formula & space group & functional & long-wavelength birefringence in the independent-particle approximation with HSE06 bands & HSE06 independent-particle refractive index in the long-wavelength limit \\
\hline
gadolinium(III) arsenate (GdAsO$_{4}$) & I4$_{1}$/amd & HSE06 with independent particles, at long wavelengths & 0.082 & 1.78 \\
B$_{2}$CrO$_{6}$Y & R$\bar{3}$ & HSE06 with independent particles, at long wavelengths & 0.072 & 1.82 \\